Simulation summary

Cu2SiS3 (Fdd2) | r2SCAN | atomic volume 17.4 Å^3/atom
GdPdBi, (110)-oriented slab, ~12 Å thick, outermost Gd replaced by Y | r2SCAN | net magnetic moment μ 1.40 μ_B/atom
MgCdPt4Ga2 (Cmmm) | PBEsol | D(E) averaged from about 0.4 eV below to about 0.4 eV above EF 0.266 states/eV per atom | highest phonon frequency at q = 0 for the cell used in the calculation 308.0 cm-1
HfNb5C4 (C2/m), (100) surface, 6.6 Å thin film | mBEEF | work function Φ 4.10 eV
La3Ag3In (P-1) | SevenNet-0 (machine-learned potential) | G_VRH 8.68 GPa | VRH-averaged elastic modulus E 24.60 GPa | isotropic Poisson ratio (VRH) 0.418 | vL (polycrystal) 2.937 km s⁻¹ | shear sound speed (polycrystalline) 1.103 km s⁻¹ | Debye temperature from elastic wave velocities 122.1 K
YScInAl (P4mm), point defect Cd_In, substituted fraction x = 1/8 | r2SCAN+SOC | D(E) averaged from about 0.4 eV below to about 0.4 eV above EF 0.553 states/eV per atom
ordered Sn0.125Ge0.6875Si0.1875 (Pm), point defect Si_Ge (q = 0) (site 5 of 11), 32 atoms per supercell | LDA (remark: doubtful: the k-points may have missed a band edge, or a crossing of bands) | calculated energy gap between occupied and unoccupied states 0.028 eV
MgY2N (P63/mmc) | PBEsol | D(E) averaged from about 0.4 eV below to about 0.4 eV above EF 0.850 states/eV per atom
RbFeS2O8 (P-3), point defect Cl_O (4-fold site), substituted fraction x = 1/24 | PBEsol+DMFT (remark: not the ground state) | largest lasting magnetic moment of any d shell in the paramagnetic regime 4.756 μB | max. instantaneous d moment 4.779 μB
Co3PdNi4 (R3m) | r2SCAN | D(E) averaged from about 0.4 eV below to about 0.4 eV above EF 1.048 states/eV per atom | spin polarization ratio near the Fermi energy -72.42 % | maximum local spin moment 2.046 μB
2Ha-TaSe2, point defect Sb_Se, 6.25% Sb substitution | r2SCAN+D3(BJ) | lattice constant a 3.439 Å | c-axis length 13.15 Å | avg. dopant–NN distance (3 neighbors) 2.865 Å | ΔV_atom/V_atom 0.861 %
Ga4Al2PAs5 (R3), neutral Al vacancy (site 2 of 2), 48-atom cell | PBEsol (remark: doubtful: the moment doesn't fit the electron count, so bands are partly filled on this k-mesh) | total spin magnetic moment of the cell 0.506 μB | maximum local spin moment 0.057 μB
Mg6RhAg2 (P-3m1), neutral O interstitial, 36-atom cell, from the pure elements | HSE06 (remark: doubtful: it includes the strain energy of another functional's geometry) | E_f -3.92 eV
Hf2Mo2C3 (C2/m), (001) surface, 5.2 Å thin film | r2SCAN | ⟨dNN⟩ 2.091 Å | slab thickness d between the centres of the outermost atoms 3.335 Å | shortest interatomic distance 1.968 Å
CuSO4 (P21/m), nanosheet, thickness 1 layer | HSE06+D3(BJ) (remark: not the ground state) | net magnetic moment μ 0.17 μ_B/atom
SrMoF6 (I4/m), (110) surface, 13.0 Å thin film | PBEsol | net magnetic moment μ 0.25 μ_B/atom
MgFe2 (Fd-3m) | MS-PBEl | D(E) averaged from about 0.4 eV below to about 0.4 eV above EF 0.880 states/eV per atom | spin polarization ratio near the Fermi energy -21.84 % | maximum local spin moment 2.103 μB
MgHgZn2Te4 (P3m1) | r2SCAN | reciprocal of the direction-averaged inverse hole effective mass 0.245 m_0
kesterite Cu2ZnSnSe4 (I-4), Ga substituting for Sn, 1 in 4 | HSE06 (remark: doubtful: it includes the strain energy of another functional's geometry) | substitution energy E_sub -0.12 eV
Hf2AgCu (P4mm), (110) surface, 9.4 Å thin film | PBEsol | calculated bandgap energy 0.00 eV
YAgSe2 (P212121) | PBEsol | atomic volume 23.7 Å^3/atom
A15 W3Si, point defect Ge_Si, 25% Ge substitution | r2SCAN | D(E) averaged from about 0.4 eV below to about 0.4 eV above EF 0.414 states/eV per atom
ZrTa2Si2 (P4/mbm) | HSE06 (remark: doubtful: it includes the strain energy of another functional's geometry) | E_form -0.75 eV per atom
WMoS2Te2 (R3m), point defect N_S (next to 3 Mo), substituted fraction x = 1/8 | LDA (remark: doubtful: the moment doesn't fit the electron count, so bands are partly filled on this k-mesh) | total spin magnetic moment of the cell 0.556 μB | maximum local spin moment 0.100 μB